Computed values

According to GGA-PBEsol, HfZr (space group P-6m2, #187) (+3% biaxial strain in the (0001) plane) has a lowest zone-center optical phonon frequency (negative if imaginary) of 87.25 cm⁻¹. According to PET-OMAD-S (machine-learned potential), SnPbSSe (space group R3m, #160) has a lowest zone-center optical phonon frequency (negative if imaginary) of 40.08 cm⁻¹. At the MACE-MPA-0 (machine-learned potential) level, a sheet of SnSe (+1.5% biaxial strain in its plane) shows a lowest zone-center optical phonon frequency (negative if imaginary) of 42.91 cm⁻¹. According to GGA-PBEsol, Sn5C3 (space group P-43m) has a lowest zone-center optical phonon frequency (negative if imaginary) of 70.04 cm⁻¹. According to MACE-MPA-0 (machine-learned potential), Mg2Pd (space group P6_222, #180) has a lowest zone-center optical phonon frequency (negative if imaginary) of 43.38 cm⁻¹. At the PET-MAD-S 1.6+D3(BJ) (machine-learned potential) level, w-boron nitride (space group P6_3mc, #186) shows a lowest zone-center optical phonon frequency (negative if imaginary) of 463.6 cm⁻¹. According to MACE-MPA-0 (machine-learned potential), SrBiCuS3 (space group Cmcm) has a lowest zone-center optical phonon frequency (negative if imaginary) of 25.05 cm⁻¹. At the MACE-MPA-0 (machine-learned potential) level, LaBiAl2O6 (space group Imm2, #44) shows a lowest zone-center optical phonon frequency (negative if imaginary) of -72.82 cm⁻¹. At the r2SCAN+D3(BJ) level, CdAl2SnO6 (space group P-3m1, #164) (+1.5% biaxial strain in the (0001) plane, other dimensions held) shows a lowest zone-center optical phonon frequency (negative if imaginary) of 42.85 cm⁻¹. According to PET-MAD-S 1.6 (machine-learned potential), Hg2Cd3S4Se (space group R3m, #160) has a lowest zone-center optical phonon frequency (negative if imaginary) of 19.62 cm⁻¹. At the LDA level, Al2CS (space group R3m) shows a lowest zone-center optical phonon frequency (negative if imaginary) of 144.7 cm⁻¹. According to WC, rock-salt lutetium bismuthide (+1.6% uniaxial strain along [111], other dimensions held) has a lowest zone-center optical phonon frequency (negative if imaginary) of 116.8 cm⁻¹. At the MACE-MPA-0+D3(BJ) (machine-learned potential) level, SnGe2SiO8 (space group Pmmm, #47) shows a lowest zone-center optical phonon frequency (negative if imaginary) of 112.1 cm⁻¹. According to LDA, In2GaAlO6 (space group Cm, #8) has a lowest zone-center optical phonon frequency (negative if imaginary) of 84.71 cm⁻¹. According to LDA, magnesium tin nitride (space group P3m1, #156) (remark: doubtful) has a lowest zone-center optical phonon frequency (negative if imaginary) of 135.2 cm⁻¹. At the GGA-PBEsol level, a 2D sheet of tantalum disulfide (+1% biaxial strain in its plane) shows a lowest zone-center optical phonon frequency (negative if imaginary) of 221.9 cm⁻¹. According to EAM (force field), Fe2CoPt (space group P-6m2, #187) has a lowest zone-center optical phonon frequency (negative if imaginary) of 62.24 cm⁻¹. At the PET-MAD-S 1.6 (machine-learned potential) level, wurtzite zinc selenide (space group P6_3mc, #186) shows a lowest zone-center optical phonon frequency (negative if imaginary) of 54.58 cm⁻¹. At the SevenNet-l3i5 (machine-learned potential) level, ScBi2TiO6 (space group R3, #146) shows a lowest zone-center optical phonon frequency (negative if imaginary) of 56.84 cm⁻¹. According to PET-OMAD-S (machine-learned potential), Hf4VC5 (space group R-3m) has a lowest zone-center optical phonon frequency (negative if imaginary) of 83.87 cm⁻¹. At the GGA-PBE level, Cs2PdC2 (space group P-3m1, #164) (at 2 GPa) shows a lowest zone-center optical phonon frequency (negative if imaginary) of 29.48 cm⁻¹. At the PET-OMat-S (machine-learned potential) level, Na4BN2Cl (space group P4/mmm, #123) shows a lowest zone-center optical phonon frequency (negative if imaginary) of 82.76 cm⁻¹. According to GGA-PBEsol, TiCoCuAl (space group P4mm, #99) has a lowest zone-center optical phonon frequency (negative if imaginary) of 148.7 cm⁻¹. At the GGA-PBEsol level, barium fluoride (space group Pnma, #62) (on the lattice of PbF2) shows a lowest zone-center optical phonon frequency (negative if imaginary) of 55.96 cm⁻¹, a mean high-frequency relative permittivity of 2.756 and a n_∞ (orientational average) of 1.660. Experimentally, unstrained BaF2 (Pnma) has a refractive index of 1.518 (at 589 nm, 9-coordinate polymorph). Experimentally, unstrained BaF2 (fluorite, Fm-3m) has an electronic permittivity of 2.15 (298 K). According to PET-MAD-S 1.6 (machine-learned potential), GeSi3 (space group Pmc2_1, #26) has a lowest zone-center optical phonon frequency (negative if imaginary) of 81.82 cm⁻¹. According to SevenNet-l3i5 (machine-learned potential), Ta2CuNiAl8 (space group P4/mmm, #123) has a lowest zone-center optical phonon frequency (negative if imaginary) of 49.61 cm⁻¹. According to revPBE, CdZnO2 (space group P3m1) has a lowest zone-center optical phonon frequency (negative if imaginary) of 77.93 cm⁻¹. According to LDA, SnSiO4 (space group Cmmm, #65) (-1% biaxial strain in the (001) plane) has a lowest zone-center optical phonon frequency (negative if imaginary) of 125.1 cm⁻¹. At the PBE+D3(BJ) level, RbKCl2 (space group P4/mmm, #123) (+1.5% uniaxial strain along [100]) shows a lowest zone-center optical phonon frequency (negative if imaginary) of 44.80 cm⁻¹, a mean high-frequency relative permittivity of 2.331 and a n_∞ (orientational average) of 1.527. According to GGA-PBE, CdSc2S4 (space group I-4, #82) has a lowest zone-center optical phonon frequency (negative if imaginary) of 68.29 cm⁻¹, a mean high-frequency relative permittivity of 5.145, a n_∞ (orientational average) of 2.268 and an optical birefringence (extraordinary minus ordinary) of 0.021. At the GGA-PBEsol level, Hg2SSe (space group P3m1, #156) (+2% uniaxial strain along [0001], other dimensions held) shows a lowest zone-center optical phonon frequency (negative if imaginary) of 23.14 cm⁻¹. At the GGA-PBE level, ZrCd3 (space group Pm-3m, #221) shows a lowest zone-center optical phonon frequency (negative if imaginary) of 90.16 cm⁻¹.